{"compound": "hexagonal ZnIn2S4", "space_group": "#186", "system": "free-standing 2D crystal, 1L", "method": "rev-vdW-DF2", "energy of cleavage [J/m²]": 0.49}
{"compound": "ZrTiI4", "space_group": "#8", "system": "free-standing 2D crystal, 2 layers thick", "method": "HSE06+D3", "energy of cleavage [J/m²]": 0.20}
{"compound": "AgSeO3", "space_group": "#2", "system": "free-standing 2D crystal, 1L", "method": "vdW-DF3-opt2", "energy of cleavage [J/m²]": 0.33}
{"compound": "Hf2TaSSe5", "space_group": "Cm", "system": "sheet, 1 layer", "method": "r2SCAN+D3(BJ)", "energy of cleavage [J/m²]": 0.38}
{"compound": "CdI2-type CaI2", "system": "free-standing 2D crystal, 1L", "method": "HSE06+D3", "energy of cleavage [J/m²]": 0.11}
{"compound": "NbSn2S6", "space_group": "#12", "system": "free-standing 2D crystal, 1L", "method": "rVV10", "energy of cleavage [J/m²]": 0.37}
{"compound": "HgTeCl", "space_group": "#2", "system": "free-standing 2D crystal, 3 layers thick", "method": "r2SCAN+D3(BJ)+SOC", "energy of cleavage [J/m²]": 0.40}
{"compound": "Cu2HfSe3", "space_group": "#11", "system": "free-standing 2D crystal, 2 layers thick", "method": "rVV10", "energy of cleavage [J/m²]": 0.42}
{"compound": "Ac2SiBr2", "space_group": "P-3m1", "system": "sheet, 3 layers", "method": "r2SCAN+D3(BJ)", "energy of cleavage [J/m²]": 0.20}
{"compound": "MnCoTe2", "space_group": "#115", "system": "free-standing 2D crystal, 1L", "method": "rVV10", "energy of cleavage [J/m²]": 0.56}
{"compound": "CaTlI3", "space_group": "#11", "system": "free-standing 2D crystal, 4 layers thick", "method": "rVV10", "energy of cleavage [J/m²]": 0.29}
{"compound": "TeSe2", "space_group": "#166", "system": "free-standing 2D crystal, 3 layers thick", "method": "HSE06+D3", "energy of cleavage [J/m²]": 0.25}
{"compound": "ZrTeS4", "space_group": "#12", "system": "free-standing 2D crystal, 3 layers thick", "method": "PET-MAD-S 1.6+D3(BJ) (machine-learned potential)", "energy of cleavage [J/m²]": 0.34}
{"compound": "InS", "space_group": "#166", "system": "free-standing 2D crystal, 2 layers thick", "method": "r2SCAN+D3(BJ)", "energy of cleavage [J/m²]": 0.27}
{"compound": "TiSnSSe3", "space_group": "#6", "system": "free-standing 2D crystal, 2 layers thick", "method": "r2SCAN+D3(BJ)", "energy of cleavage [J/m²]": 0.34}
{"compound": "SbAsTe3", "space_group": "#62", "system": "free-standing 2D crystal, 1L", "method": "rVV10", "energy of cleavage [J/m²]": 0.46}
{"compound": "GeSb2Se4", "space_group": "R3m", "system": "sheet, 1 layer", "method": "rev-vdW-DF2", "energy of cleavage [J/m²]": 0.39}
{"compound": "BiSBr", "space_group": "#11", "system": "free-standing 2D crystal, 5 layers thick", "method": "HSE06+D3", "energy of cleavage [J/m²]": 0.18}
{"compound": "W2Mo3S6Se4", "space_group": "#8", "system": "free-standing 2D crystal, 1L", "method": "r2SCAN+D3(BJ)", "energy of cleavage [J/m²]": 0.45}
{"compound": "TiBr2", "space_group": "#12", "system": "free-standing 2D crystal, 4 layers thick", "method": "r2SCAN+D3(BJ)", "energy of cleavage [J/m²]": 0.31}
{"compound": "h-BN", "space_group": "#194", "system": "free-standing 2D crystal, 3 layers thick", "method": "r2SCAN+rVV10", "energy of cleavage [J/m²]": 0.41}
{"compound": "ReOF2", "space_group": "#12", "system": "free-standing 2D crystal, 1L", "method": "r2SCAN+rVV10", "energy of cleavage [J/m²]": 0.29}
{"compound": "Sc2Sb2Se3Te3", "space_group": "Cm", "system": "sheet, 3 layers", "method": "rVV10", "energy of cleavage [J/m²]": 0.52}
{"compound": "TiMo2S6", "space_group": "Cm", "system": "sheet, 2 layers", "method": "r2SCAN+rVV10", "energy of cleavage [J/m²]": 0.40}
{"compound": "WMoS2Te2", "space_group": "#6", "system": "free-standing 2D crystal, 2 layers thick", "method": "r2SCAN+rVV10", "energy of cleavage [J/m²]": 0.38}
{"compound": "Hf3Ti2S10", "space_group": "C2/m", "system": "sheet, 1 layer", "method": "PET-MAD-S 1.6+D3(BJ) (machine-learned potential)", "energy of cleavage [J/m²]": 0.39}
{"compound": "BiSeI", "space_group": "#11", "system": "free-standing 2D crystal, 1L", "method": "r2SCAN+D3(BJ)", "energy of cleavage [J/m²]": 0.21}
{"compound": "InSbTe2", "space_group": "#11", "system": "free-standing 2D crystal, 1L", "method": "r2SCAN+rVV10", "energy of cleavage [J/m²]": 0.49}
{"compound": "TaMoS2Se2", "space_group": "Pmc21", "system": "sheet, 1 layer", "method": "r2SCAN+rVV10", "energy of cleavage [J/m²]": 0.37}
{"compound": "TaW2S3Se3", "space_group": "#8", "system": "free-standing 2D crystal, 1L", "method": "rVV10", "energy of cleavage [J/m²]": 0.50}
{"compound": "Sr2TeBr2", "space_group": "R-3m", "system": "sheet, 3 layers", "method": "rVV10", "energy of cleavage [J/m²]": 0.22}
{"compound": "AgSb2Te4", "space_group": "R-3m", "system": "sheet, 1 layer", "method": "rVV10", "energy of cleavage [J/m²]": 0.49}